Simulation summary

formula & space group & system & theory & result \\
\hline
In$_3$GaAs$_3$P & P4/mmm, #123 & - & DFT-HSE06 & calculated band gap 0.0 eV \\
L21 TiFe$_2$Sn & - & - & HSEsol & calculated band gap 1.5 eV \\
GaAl$_3$As$_2$P$_2$ & Pm, #6 & -4.5% uniaxial strain along [010] & SevenNet-0+D3(BJ) (machine-learned potential) & V/N 21 Å³ per atom \\
CdPb$_4$S$_5$ & I4/mmm, #139 & +2% uniaxial strain along [100] & DFT-r2SCAN & CBM effective mass 0.26 m_0 \\